Calculated properties

When a Si dangling bond back-bonded to three O atoms near the SiO<sub>2</sub>/Si(001) interface (3.1 Å into the amorphous SiO2 from interface 1, total charge 0, reaction: Si• + HCl → Si-Cl + H) is calculated with HISS (remark: one path at one site in one model; not checked against measurements), the E<sub>IS</sub> relative to neutral DB + HCl(g) is -0.08 eV, the transition-state energy relative to the isolated neutral dangling bond and gas-phase HCl is 0.51 eV, the FS energy referenced to the separated reactants, neutral dangling bond and gas-phase HCl is -0.50 eV and the ΔE(∞), reactants and products each at infinite separation is -0.54 eV.